SrHfO3 (space group Cmcm), Ce substituting for Sr (4-fold site), 1 in 8 by TM (remark: doubtful) => net spin magnetisation per cell 1.273 μB, largest atomic spin magnetic moment 1.194 μB
post-perovskite magnesium metagermanate (space group Cmcm), Co-on-Mg substitution (Co_Mg), 1 of 6 replaced by r2SCAN => net spin magnetisation per cell 3 μB, largest atomic spin magnetic moment 2.591 μB
Ag3VSe4 (space group P-43m), neutral vanadium-on-Ag antisite, supercell size: 32 atoms by r2SCAN => net spin magnetisation per cell 4 μB, largest atomic spin magnetic moment 1.815 μB
Li3NbO4 (space group I-43m), Mn substituting for Li, 1 in 12 by r2SCAN => net spin magnetisation per cell 4 μB, largest atomic spin magnetic moment 4.214 μB